Computed values

vdW-DF3-opt2 run on SrAsF (space group No. 63), in the unit cell of BaAsF (remark: doubtful: the k-mesh, or the interpolation on it, may be too coarse) finished: N(E) within ~0.2 eV of EF = 0.166 states/eV per atom
LDA run on Tl₂CdGeO₄ (space group No. 82) (remark: doubtful: it includes the strain energy of another functional's geometry) finished: formation energy per atom = -1.3 eV/atom